Within r2SCAN meta-GGA, AuInO₂ (P6₃/mmc) is found to have a calculated band gap of 0.29 eV. Within r2SCAN meta-GGA, Hf7B10N2 (P-3m1) is found to have a calculated band gap of 0.00 eV. Within HSE06 hybrid DFT, KGdO₂ (R3̄m) is found to have a calculated band gap of 5.36 eV. Within HSE06 hybrid DFT, Rb₂CdZn₅O₇ (Pmn2₁) is found to have a calculated band gap of 2.22 eV. Sc2Zr17Cu6Ga3Si25S4 (Amm2) was studied in r2SCAN meta-GGA, where its calculated band gap equals 0.00 eV. Ba8Ta15TcO47F (P1) was studied in HSE06 hybrid DFT, where its calculated band gap equals 3.68 eV. Within HSE06 hybrid DFT, Mg₃ZnTe₄ (Pmn2₁) is found to have a calculated band gap of 2.98 eV. Within HSE06 hybrid DFT, KTl₃Cr₂V₂Cl₁₀F₂ (P1) is found to have a calculated band gap of 2.72 eV. Experimentally, Na2MoO4 (Fd-3m) has an optical gap of 4.57 eV (absorption edge from [F(R)hv]^2 plot, UV-Vis diffuse reflectance). Within an optimally tuned hybrid with spin-orbit coupling, Na₂MoO₄ (Fddd) is found to have a calculated band gap of 7.21 eV. Within G0W0 with spin-orbit coupling, Li₃CdAsSe (R3̄m) is found to have a calculated band gap of 1.94 eV. Within HSE06 hybrid DFT, BaGeP₂ (P4₁2₁2) is found to have a calculated band gap of 1.51 eV. Cs3Co2NbN4 (P-1) was studied in HSE06 hybrid DFT, where its calculated band gap equals 1.87 eV. Y₈AlSi₂O₁₆(AsO₄) (P1) was studied in HSE06 hybrid DFT, where its calculated band gap equals 5.80 eV. Within HSE06 hybrid DFT, RbKSn2O3 (P213) is found to have a calculated band gap of 1.93 eV. Within HSE06 hybrid DFT, Zn₂PtO₄ (P4₁22) is found to have a calculated band gap of 3.51 eV. Within HSE06 hybrid DFT, Be2AlCN (P63cm) is found to have a calculated band gap of 3.21 eV. Sr3AsN (Pnma) was studied in r2SCAN meta-GGA, where its calculated band gap equals 1.18 eV. La3ScZrN5 (P2/m) was studied in r2SCAN meta-GGA, where its calculated band gap equals 0.00 eV. K₄MgCrMo₂O₁₂ (P3̄) was studied in HSE06 hybrid DFT, where its calculated band gap equals 3.78 eV. Within r2SCAN meta-GGA, NbPtAl (F4̄3m) is found to have a calculated band gap of 0.34 eV. Within HSE06 hybrid DFT, LiAlTeSe (Pna21) is found to have a calculated band gap of 3.65 eV. CsGaTe₂ (C2/c) was studied in HSE06 hybrid DFT, where its calculated band gap equals 2.22 eV. Zr₂N₂Te (P6₃/mmc) was studied in HSE06 hybrid DFT, where its calculated band gap equals 0.00 eV. SrScGaGeO₆ (P2₁/c) was studied in HSE06 hybrid DFT, where its calculated band gap equals 5.44 eV.